crystal & symmetry & system & functional & remark & result \\
\hline
clausthalite (lead selenide) & - & - & r2SCAN & - & ω_max(Γ) of the simulation cell 149.4 cm-1 \\
triclinic ordered GeAl1.5Ga0.5O4 & P1 & - & r2SCAN & - & ω_max(Γ) of the simulation cell 1018 cm-1; ΔH_mix relative to GeGa2O4 (Ama2) and GeAl2O4 (Ama2) 1.676 meV per atom \\
monoclinic NaLi2N9 & C2/m & - & PBEsol & - & ω_max(Γ) of the simulation cell 2191 cm-1; ΔH_mix relative to LiN3 (C2/m) and NaN3 (C2/m) 8.239 meV per atom \\
monoclinic Cd2CuInSe4 & Cm & - & r2SCAN & - & ω_max(Γ) of the simulation cell 205.0 cm-1 \\
tetragonal NiPdSi4 & P4/mmm & - & LDA & - & ω_max(Γ) of the simulation cell 404.2 cm-1 \\
monoclinic Te2AsPCl2 & Pm & - & rVV10 & - & ω_max(Γ) of the simulation cell 295.8 cm-1; ΔH_mix relative to TeAsCl (P3m1) and TePCl (P3m1) -2.606 meV per atom \\
cubic ordered Al0.25In0.75N & P-43m & - & r2SCAN & - & ω_max(Γ) of the simulation cell 646.8 cm-1; ΔH_mix relative to AlN (F-43m) and InN (F-43m) 37.47 meV per atom \\
L11 CuNi & R-3m & - & EAM (force field) & - & ω_max(Γ) of the simulation cell 306.4 cm-1 \\
hexagonal TiAg3 & P6_3/mmc & - & HSE06 & doubtful & ω_max(Γ) of the simulation cell 205.1 cm-1; mixing enthalpy (reference states: Ti and Ag, both in space group P63/mmc) 150.7 meV per atom \\
monoclinic CrAu4 & C2/m & (001) plane strained biaxially by +1.5% & SevenNet-l3i5 (machine-learned potential) & - & ω_max(Γ) of the simulation cell 139.0 cm-1 \\
tetragonal K2Na2OSe & P4mm & - & r2SCAN & - & ω_max(Γ) of the simulation cell 287.5 cm-1 \\
tetragonal Ba2CaSiO5 & P-42m & - & r2SCAN+D4 & - & ω_max(Γ) of the simulation cell 885.9 cm-1 \\